First-principles data

Compound	Space group	Case	Functional	Remark	Result
monoclinic Ga5AlNP5	Pm, no. 6	Zn at the Ga position (site 4 of 5), 1 in 10	HSE06	doubtful: it includes the strain energy of another functional's geometry	substitution energy E_sub 1.4 eV
orthorhombic CdHg2Te3 (110) surface	F222, no. 22	6.0 Å film	LDA	-	ionization potential (IP) 5.4 eV
La4Ni3Pb4	R3	neutral Ni-on-La antisite (7-fold site), 33-atom cell, from the pure elements	LDA	doubtful: it includes the strain energy of another functional's geometry	formation energy 1.6 eV
tetragonal Sr3YZn4	P4/mmm, no. 123	-	PBEsol	-	lowest ω_opt(Γ) (< 0 if imaginary) 47.13 cm^-1
rhombohedral BaOsF6	R-3, no. 148	-	SevenNet-l3i5+D3(BJ) (machine-learned potential)	-	C44 15.54 GPa; Voigt-Reuss-Hill Poisson ratio ν_VRH 0.289; longitudinal sound speed in the polycrystalline material 3.372 km s⁻¹; aggregate shear-wave velocity VS 1.837 km s⁻¹; Debye temperature from elastic constants 250.3 K
A15 Cr3Ir	-	-	PBEsol+DMFT	-	max. long-lived d moment (PM state) 0.452 Bohr magnetons; largest instantaneous d-shell moment m_inst 2.053 Bohr magnetons; m*/m_band 1.428
triclinic H3CdSI3	P1, no. 1	ultrathin sheet, 2 layers	HISS	-	effective mass of electrons 0.40 mₑ
Ba2TiSnO6	Fm-3m	N substituting for O, 1 in 24	RS-DDH	-	total magnetic moment per cell 1 Bohr magnetons; maximum site-projected spin moment 0.582 Bohr magnetons
tetragonal Sr8BiSb5	I-4, no. 82	neutral O in an interstitial position, 28-atom cell, from the pure elements	HSE06	doubtful: it includes the strain energy of another functional's geometry	formation energy -2.9 eV
monoclinic Ca2Rh2Fe2As3P	C2, no. 5	-	LDA	doubtful: it includes the strain energy of another functional's geometry	enthalpy of mixing ΔH_mix from the I-4m2 end members CaRhFeP2 and CaRhFeAs2 1.325 meV per atom
triclinic Co2Pd3Pt5Cu6	P1, no. 1	-	r2SCAN	-	net spin moment 0.3 μ_B/atom
ZnGa2O4 spinel	-	-	rSCAN	doubtful: it includes the strain energy of another functional's geometry	ΔEf -2.0 eV atom⁻¹
monoclinic InVO4	C2/m, no. 12	Te at the In position (site 1 of 2), 12.5% Te	r²SCAN+rVV10	-	total magnetic moment per cell 1 Bohr magnetons; maximum site-projected spin moment 0.149 Bohr magnetons
RhNi3Se8	P-3m1	-	rVV10	-	lowest ω_opt(Γ) (< 0 if imaginary) 98.00 cm^-1
rhombohedral In7PAs4Sb2	R3m, no. 160	neutral As antisite on the In site (site 3 of 7), 42-atom cell, from the pure elements	SevenNet-0 (machine-learned potential)	-	formation energy 0.5 eV
tetragonal PuPd2Si2 (100) surface	I4/mmm, no. 139	6.1 Å film	PBEsol	not the ground state	mean NN distance 2.513 Å; film thickness measured between the outermost atomic centers 4.140 Å; shortest interatomic distance 2.340 Å
rhombohedral Mg4Pd3Au	R-3m, no. 166	-	r2SCAN	-	DOS within ~0.4 eV of EF 0.336 states/eV per atom
NiPbF6	R-3	(10-10) surface, 6.0 Å film	r²SCAN+rVV10	-	electron affinity (EA) 6.8 eV
Pd2ZnIn2	-	(100) film, about 10 Å thick (on the ordered crystal's own axes), with Mg for the outermost In	PBEsol	-	mean NN distance 2.611 Å; thickness between the outermost atoms 8.830 Å; distance from a substituted site to the nearest host atom in the film 2.707 Å
tetragonal YIr4Ge6 (001) surface	I-42m, no. 121	8.9 Å film	r2SCAN	-	WF 4.9 eV
cubic AuInSn	F-43m, no. 216	neutral He in an interstitial position, 24-atom cell, from the pure elements	TM	doubtful: it includes the strain energy of another functional's geometry	formation energy 0.3 eV
monoclinic Be2HgZnTe4	Cm, no. 8	-	r2SCAN	-	effective mass of electrons 0.14 mₑ
NbVInC	P-3m1	-	r2SCAN	-	DOS within ~0.4 eV of EF 0.557 states/eV per atom
LiFePb2O6	R3	-	PBEsol	-	DOS within ~0.4 eV of EF 0.311 states/eV per atom; spin polarization around the Fermi energy -61.15 %; maximum site-projected spin moment 1.398 Bohr magnetons